At the SCAN+rVV10 level, Zn3Ga3SbAs2S3 (Cm) (remark: doubtful: it includes the strain energy of another functional's geometry) shows an E_form of -0.6 eV atom⁻¹.
At the LDA level, Nb3B4 (Immm) (sheared by +1.5% between the [010] and [001] axes) shows an electronic DOS in a window of about ±0.2 eV centered on the Fermi energy of 0.304 states/eV per atom.
According to EAM (force field), TiAl5 (C2/m) has an average volume per atom of 17 Å3/atom.
At the PBEsol level, ZrIr2Ga (P4/mmm) shows a softest optical mode frequency at q = 0 (negative if unstable) of 98.79 cm^-1, a basal-plane ρe-ph at 300 K of 22.43 μΩ cm, a ρph(300 K) along c of 5.549 μΩ cm, a total EPC strength λ of 0.220 and an average distance an electron travels between collisions at 300 K of 15.06 nm.
According to HSE06, Cd3Hg2S5 (R3m) (under uniaxial strain of -2% in the [0001] direction) has a softest optical mode frequency at q = 0 (negative if unstable) of 23.35 cm^-1.
According to HSE06, Cd3Sc3P3SeS2 (Cm) has a ρ of 3.740 g/cm³, an average nearest-neighbor distance of 2.521 Å, a unit cell dimension a of 7.281 Å, a lattice constant b of 12.62 Å, a unit-cell parameter c of 7.259 Å and a lattice angle β of the conventional cell of 109.5 deg.
At the r2SCAN level, Zn2Ga3AlO8 (R-3m) (+3% equibiaxial strain in (0001)) (remark: without LO-TO splitting) shows an ω_max(Γ) of 688 cm^-1.
According to r2SCAN+D4, Cu3SbTe4 (P-43m) has an E_form of -0.1 eV atom⁻¹.
According to mBJ, Ag2HgGeTe2Se2 (C2) has a directionally averaged hole effective mass (harmonic mean) of 1.247 m0.
According to HSE06+D3(BJ), Sb4Se4I3Cl (Cm) has an electron effective mass of 0.29 m0.
At the rev-vdW-DF2 level, Pb2Sn2SeTe3 (R3m) shows a theoretical Eg^dir of 0.265 eV.
According to r2SCAN, PtRuAl2 (Fm-3m) has an average volume per atom of 14 Å3/atom.
At the r2SCAN level, SrMg2Bi2 (I4/mmm) (-2% equibiaxial strain in (001)) shows an average volume per atom of 30 Å3/atom.
According to r2SCAN, IrIn6 (P4/mmm) (+1.5% equibiaxial strain in (110)) has a unit cell dimension a of 4.580 Å, a unit-cell parameter c of 8.116 Å, a ρ of 8.601 g/cm³, an average nearest-neighbor distance of 2.887 Å, a shortest Ir–neighbor distance in the first coordination shell of 2.768 Å and a distance from iridium to the furthest atom in its first coordination sphere of 2.768 Å.
According to PET-OMat-S (machine-learned potential), Cu2ZnSnS4 (I-42m) has a softest optical mode frequency at q = 0 (negative if unstable) of 73.21 cm^-1.
According to SevenNet-0 (machine-learned potential), Ce6IrO12 (R-3) has a K0 of 138 GPa.